Sr2GeO4 [P21/c] by DFT (LDA) (remark: doubtful: it includes the strain energy of another functional's geometry) => heat of formation -2.84 eV/atom
zirconium iridium platinum silicide Zr2IrPtSi2 [Pmn21] by MACE-MPA-0 (machine-learned potential) => heat of formation -1.15 eV/atom
K3RbAuBr2Cl [Pm] by DFT-PBEsol => heat of formation -1.42 eV/atom
Cu3Al4 [R-3m] by DFT-r2SCAN => heat of formation -0.11 eV/atom
InGa5Sb3Bi3 [Pmm2] by BEEF-vdW (remark: doubtful: it includes the strain energy of another functional's geometry) => heat of formation -0.05 eV/atom
Ba-Ni-Ga compound BaNi3Ga2 [P-1] by SOGGA (remark: doubtful: it includes the strain energy of another functional's geometry) => heat of formation -0.30 eV/atom
Bi3Sb5O4S8 [Imm2] by r2SCAN+D4 (remark: doubtful: it includes the strain energy of another functional's geometry) => heat of formation -0.75 eV/atom
Co2HfSiGe [Cmcm] by DFT-HSE06 => heat of formation -0.44 eV/atom
cobalt gallium germanide Co2GaGe [Fm-3m] by r2SCAN-L (remark: doubtful: it includes the strain energy of another functional's geometry) => heat of formation -0.09 eV/atom
InGa5BAs7 [R3m] by DFT-PBEsol => heat of formation -0.14 eV/atom
MgMnAu2 [P4/mmm] by DFT-PBEsol => heat of formation -0.26 eV/atom
Ni-Ag compound Ni5Ag3 [Cmmm] by DFT-PBEsol => heat of formation 0.26 eV/atom
hafnium tantalum silicide Hf2TaSi2 [P4/mbm] by rMS-RPBEl (remark: doubtful: it includes the strain energy of another functional's geometry) => heat of formation -0.77 eV/atom
Au2SbF8 [C2/m] by r2SCAN+D3(BJ) (remark: doubtful: it includes the strain energy of another functional's geometry) => heat of formation -1.65 eV/atom
tungsten vanadium rhenium sulfide W2VReS8 [Imm2] by r2SCAN+D3(BJ) => heat of formation -0.99 eV/atom
Zr2Ti3O5 [C2/m] by DFT-PBEsol => heat of formation -2.60 eV/atom
silver cadmium gallium oxide AgCd2GaO4 [I-42m] by SevenNet-l3i5 (machine-learned potential) => heat of formation -1.10 eV/atom
Ti-Mo-Al-Ni compound Ti2MoAl8Ni [P3m1] by optB88-vdW (remark: doubtful: it includes the strain energy of another functional's geometry) => heat of formation -0.27 eV/atom
UNI [P4/nmm] by rVV10 => heat of formation -1.61 eV/atom
iron tantalum niobium oxide FeTaNbO6 [Cm] by SCAN+rVV10 (remark: doubtful: it includes the strain energy of another functional's geometry) => heat of formation -2.67 eV/atom
Fe5GaAl4 [P4/mmm] by DFT-PBEsol => heat of formation -0.31 eV/atom
hafnium nickel silicide HfNi2Si2 [I4/mmm] by SevenNet-l3i5 (machine-learned potential) => heat of formation -0.77 eV/atom
La-Sc compound La4Sc [I4/mmm] by DFT-r2SCAN => heat of formation 0.03 eV/atom
Sb2SnSe5 [P1] by DFT (LDA) (remark: doubtful: it includes the strain energy of another functional's geometry) => heat of formation -0.11 eV/atom